Calculated properties

Calculations on Mo Σ5 (001) twist GB (bcc) with B (most stable site, solute coverage of 1 atom per 0.99 nm²) with r2SCAN meta-GGA yield a nearest Mo neighbor distance of the B solute of 2.19 Å, a q_Bader of the B solute of -1.08 e and a Voronoi volume V_V of solute B of 10.6 Å³.